Calculated properties

RhPd5(101) surface (space group P4/mmm, no. 123), 5.3 Å thick film / DFT-PBEsol / surface energy per unit area: 2.08 J/m^2
geikielite (magnesium metatitanate) (space group R-3, no. 148), substitutional Be on the Mg site (Be_Mg), 1 of 8 replaced / r²SCAN+rVV10 / substitution energy: 1.38 eV
MoSSe (space group R3m, no. 160), two-dimensional structure, N = 4 layers / LDA (VWN) / calculated minimum direct band gap: 1.524 eV
FeNiRh4S8 (space group F-43m, no. 216) / OFR2 / reflectivity at 589 nm: 48.10 % / refractive index at 589 nm: 3.419 / k at 589 nm: 2.612 / refractive index at 193 nm: 1.610 / k at 193 nm: 1.665
strontium fluorotitanate (space group R-3m, no. 166) / DFT (LDA) (remark: doubtful: it includes the strain energy of another functional's geometry) / ΔE_f: -3.98 eV per atom
BaMg2 (space group P63/mmc), (10-10) surface, 17.0 Å film / DFT-r2SCAN / surface energy per unit area: 0.47 J/m^2
LaAg3In2(10-10) surface (space group P6_3/mmc, no. 194), 8.3 Å thick film / DFT-PBEsol / work function Φ: 4.16 eV
YRh2GaSi (space group P4/nmm, no. 129), neutral Ga self-interstitial (Ga_i), 30-atom simulation cell / DFT-PBEsol / density of states N(E) averaged over approximately E_F ± 0.4 eV: 0.406 states/eV per atom
Fe5Pt4Ni7 (space group Pmmm, no. 47) / r²SCAN+rVV10 / density of states N(E) averaged over approximately E_F ± 0.4 eV: 0.629 states/eV per atom / spin polarization near the Fermi level: -58.80 % / largest local magnetic moment (spin contribution): 3.372 μ_B
strontium tungsten oxide (space group C2/c, no. 15) / DFT-r2SCAN / unit-cell parameter a: 7.682 Å / unit cell dimension b: 11.93 Å / lattice constant c: 5.432 Å
La3Te2S(11-20) surface (space group P-3m1, no. 164), 8.6 Å thick film / DFT (LDA) (remark: doubtful: it includes the strain energy of another functional's geometry) / surface energy per unit area: 0.92 J/m^2
HfNbSn (space group I4/mmm) / DFT-PBEsol / volume per atom: 20.4 A^3/atom
CoCu4Al5(010) surface (space group C2/m, no. 12), 8.0 Å thick film / DFT-r2SCAN (remark: doubtful) / density of states N(E) averaged over approximately E_F ± 0.2 eV: 0.443 states/eV per atom
Ta3Pd2 (space group I4/mmm, no. 139), substitutional Au on the Pd site (Au_Pd), x_Au = 10% / DFT-HSE06 / density of states N(E) averaged over approximately E_F ± 0.4 eV: 0.533 states/eV per atom
Zr4RuRh (space group P4/mmm, no. 123), neutral vacancy on the Rh sublattice (V_Rh), 24-atom simulation cell, with respect to the elemental phases / DFT-r2SCAN / formation energy: 2.36 eV
RhAsS (space group Pca2_1, no. 29), substitutional Ir on the Rh site (Ir_Rh), 1 of 8 replaced / DFT-HSE06 / calculated maximum gap around the Fermi energy: 1.927 eV / calculated electronic gap between occupied and empty levels: 1.927 eV [lab value: undoped RhAsS (phase not stated): band gap 1.2 eV]